DFT results

With r2SCAN, we obtain for B2 ScRh(110) surface (outermost layer ScRh, subsurface ScRh) an E_vac − EF of 3.98 eV.